DFT results

Q: What does PET-MAD-S 1.6 (machine-learned potential) give for Al6 Nb1 V1 (P4/mmm, tetragonal)?
A: The volume per atom is 15.1 Å3/atom.